tetragonal CaNiSi₃ in I4mm
functional: LDA
remark: doubtful: it includes the strain energy of another functional's geometry
formation energy: -0.61 eV per atom